DFT results

According to mBEEF, Rb2AgRhH6 in P-3m1 has an atomic volume of 16.9 Å3/atom.
According to DFT-PBEsol, LaRh2Si2N in I4/mmm ((100) biaxial strain, ε = +4.5%) has an atomic volume of 16.2 Å3/atom.
At the CAM-B3LYP+SOC level, chalcopyrite ZnSnP2 (under uniaxial strain of +1.6% in the [001] direction) shows an atomic volume of 23.0 Å3/atom.
At the optB88-vdW level, Ag2CuSbS4 in I-4 shows an atomic volume of 22.9 Å3/atom.
At the rev-vdW-DF2 level, CaZr2Ir2 in I4/mmm ((001) biaxial strain, ε = -3%) shows an atomic volume of 21.8 Å3/atom.
At the DFT (LDA) level, Nb3VP4 in P3m1 shows an atomic volume of 14.9 Å3/atom.
At the HISS+SOC level, MgNb2Ti in P4/mmm shows an atomic volume of 18.4 Å3/atom.
At the DFT-HSE06 level, Zr6Al2GaC3 in C2/m shows an atomic volume of 17.0 Å3/atom.
According to r²SCAN+rVV10, CaZn2SiAs in I4mm has an atomic volume of 18.9 Å3/atom.
According to vdW-DF, LiCa2PSe in P4/mmm has an atomic volume of 27.1 Å3/atom.
At the SCAN+rVV10 level, KRbLiVTe4 in I-4 shows an atomic volume of 36.8 Å3/atom.
At the TPSS level, SrPdO3 in P63mc shows an atomic volume of 14.2 Å3/atom.
At the PET-OMAD-S (machine-learned potential) level, GaSbSSe3 in P1 shows an atomic volume of 27.2 Å3/atom.
At the DFT-r2SCAN level, Ba4CuAg7 in Fmm2 shows an atomic volume of 29.1 Å3/atom.
According to MS-PBEl, K2Cd2OSe2 in C2/m ((010) biaxial strain, ε = -1.5%) has an atomic volume of 26.4 Å3/atom.
According to DFT-HSE06, Ir2Ag3 in R-3m has an atomic volume of 15.7 Å3/atom.